Calculated properties

At the HSE06 level, PrSiS3 (space group P2_1/c, No. 14) (remark: 4f levels left out) shows a theoretical least direct gap of 3.24 eV.
According to HSE06, Cu2GaAlS4 (space group I-4, No. 82) has a theoretical least direct gap of 2.61 eV.
At the HSE06 level, TmScRh2Te2 (space group P-4m2) (remark: 4f levels left out) shows a theoretical least direct gap of 0.80 eV.
According to HSE06, zinc blende magnesium selenide (space group F-43m, No. 216) has a theoretical least direct gap of 3.67 eV. In the lab, it shows a band gap of 4.0 eV (zincblende).
At the HSE06 level, GaGe6As (space group I-42m, No. 121) shows a theoretical least direct gap of 0.64 eV.
At the HSE06 level, MgNb4Se8 (space group F-43m, No. 216) shows a theoretical least direct gap of 0.74 eV.
According to HSE06, LiSm3SiSe3S4 (space group P6_3, No. 173) (remark: 4f levels left out) has a theoretical least direct gap of 2.43 eV.
At the HSE06 level, Au2S (space group Pn-3m) shows a theoretical least direct gap of 2.81 eV and a theoretical band gap with spin-orbit coupling of 2.35 eV.
At the HSE06 level, InHf2O4N (space group Cmcm, No. 63) shows a theoretical least direct gap of 4.64 eV.
According to HSE06, ZnInAl3As4Se (space group R3m) has a theoretical least direct gap of 1.66 eV.
At the r2SCAN+U level, beta-sodium ferrite shows a theoretical least direct gap of 3.57 eV.
At the HSE06 level, LiAgCdSnSe4 (space group I-4, No. 82) shows a theoretical least direct gap of 1.51 eV.